Crystal	Symmetry	System	Theory	Remark	Result
Ca4PrB3O10	Cm	neutral B vacancy (site 1 of 2), 36-atom cell	HISS	doubtful	calculated widest gap in the density of states around EF 2.153 eV
Pt4Sn intermetallic	C2/c	neutral platinum on the tin site (Pt(Sn)), supercell of 30 atoms, under platinum-rich conditions	r2SCAN+SOC	doubtful: it includes the strain energy of another functional's geometry	formation energy 0.60 eV
FePt4Pd intermetallic	P4/mmm	-	HSE06	doubtful: it includes the strain energy of another functional's geometry	formation enthalpy -0.25 eV atom⁻¹
Mg4IrPtAl2 intermetallic	P-6m2	calcium on the magnesium site (Ca(Mg)) (next to 3 Al, 3 Ir, 4 Mg and 1 Pt), 1 of 16 replaced	SG4	-	electronic density of states near the Fermi level (within about 0.4 eV) 0.433 states/eV per atom